Ni15TiSi24 (space group No. 156) / r²SCAN / net magnetization 0.00 μB per atom
Ce2Ni5Cu5 (space group Pmmm) / r²SCAN (remark: the magnetic order is undecided) / net magnetization 0.06 μB per atom